crystal & symmetry & case & theory & remark & specific surface energy [J m-2] \\
\hline
ordered Hg$_{0.5}$Zn$_{0.5}$Se & Pna2$_{1}$, No. 33 & (100) surface, 10.7 Å slab & r²SCAN & - & 0.3 \\
IrNi & R$\bar{3}$m, No. 166 & (10$\bar{1}$0) surface, 3.8 Å slab & vdW-DF & doubtful: it includes the strain energy of another functional's geometry & 2.7 \\
CoNiTe$_{4}$ & C2/m, No. 12 & (010) surface, 7.7 Å slab & SevenNet-l3i5 (machine-learned potential) & - & 0.5 \\
LaPtGe$_{2}$ & Cmcm, No. 63 & (001) surface, 11.0 Å slab & GGA-PBEsol & - & 1.1 \\
La$_{2}$PtGa & P2$_{1}$/m, No. 11 & (010) surface, 10.8 Å slab & GGA-PBEsol & - & 1.0 \\
Sr$_{5}$Ca & Pmmn, No. 59 & (010) surface, 18.7 Å slab & PET-OMat-S (machine-learned potential) & - & 0.3 \\
(110) AlNaFr2Cl6 surface & Fm-3m & t_film = 14.6 Å & HSE & - & 0.2 \\
Sr2CdTeO6 & C2/m & (010) surface, 11.5 Å film & SevenNet-0+D3(BJ) (machine-learned potential) & - & 1.1 \\